Computed values

When tetragonal As3S3O2 in I4/mmm, no. 139 is calculated with MACE-MPA-0+D3(BJ) (machine-learned potential), the E_f is -0.46 eV per atom.
We ran r2SCAN-L on tetragonal Pd3VTi4 in P4/mmm, no. 123 and found that its E_f is -0.36 eV per atom.
When tetragonal Zn4Ti3Zr in P4mm, no. 99 is calculated with GGA-PBEsol, the E_f is -0.16 eV per atom.
When LiCdAs in P63mc is calculated with PBEsol+D3(BJ) (remark: doubtful: it includes the strain energy of another functional's geometry), the E_f is -0.38 eV per atom.
We ran r²SCAN on Tl3VSeS3 in R3m and found that its E_f is -0.73 eV per atom.
We ran HSE on orthorhombic InGa4Sb5 in Imm2, no. 44 and found that its E_f is -0.24 eV per atom.
When tetragonal NiMnSi4 in P4/mmm, no. 123 is calculated with HSE, the E_f is -0.02 eV per atom.
When rhombohedral In4ZnSb4S in R3m, no. 160 is calculated with r2SCAN+D4+SOC (remark: doubtful: it includes the strain energy of another functional's geometry), the E_f is -0.27 eV per atom.
We ran LDA on trigonal WZr3Ti2C3 in P3m1, no. 156 and found that its E_f is -0.50 eV per atom.
When BaYSe2F in P4/mmm is calculated with LDA, the E_f is -2.63 eV per atom.
We ran MACE-MPA-0 (machine-learned potential) on hexagonal NbHfAsP in P-6m2, no. 187 and found that its E_f is -0.94 eV per atom.
When Ti2MoRu in Fm-3m is calculated with r²SCAN, the E_f is -0.41 eV per atom.
When Ga2TeS4 in C2/m is calculated with SevenNet-0+D3(BJ) (machine-learned potential), the E_f is -0.51 eV per atom.
When tetragonal WK2O4 in I-42m, no. 121 is calculated with GGA-PBEsol, the E_f is -2.17 eV per atom. When WK2O4 (C2/m) is measured, the formation enthalpy is -1510.3 kJ/mol, or -2.2362 eV/atom.
When rhombohedral SnZnPb2Te4 in R3m, no. 160 is calculated with PET-MAD-S 1.6 (machine-learned potential), the E_f is -0.38 eV per atom.
When trigonal MoTiTaS6 in P3m1, no. 156 is calculated with GGA-PBEsol (remark: doubtful: it includes the strain energy of another functional's geometry), the E_f is -1.15 eV per atom.
We ran r2SCAN-L on tetragonal SnAu2Y in I4/mmm, no. 139 and found that its E_f is -0.65 eV per atom.
When tetragonal CdRhHf4 in P4/mmm, no. 123 is calculated with LDA, the E_f is -0.38 eV per atom.
When tetragonal ScBiO2S in P4mm, no. 99 is calculated with HSE (remark: doubtful: it includes the strain energy of another functional's geometry), the E_f is -2.07 eV per atom.
When hexagonal AlTa3B8 in P6/mmm, no. 191 is calculated with GGA-PBEsol, the E_f is -0.55 eV per atom.
We ran SOGGA on monoclinic Ga3InO6 in Cm, no. 8 and found that its E_f is -1.84 eV per atom.
When orthorhombic Ga2InSb3 in C222_1, no. 20 is calculated with GGA-PBEsol, the E_f is -0.10 eV per atom.
We ran OFR2 on IrNi2ZnB in P4/mmm and found that its E_f is -0.15 eV per atom.
We ran r²SCAN on hexagonal Pt6ZrSi4 in P-6m2, no. 187 and found that its E_f is -0.81 eV per atom.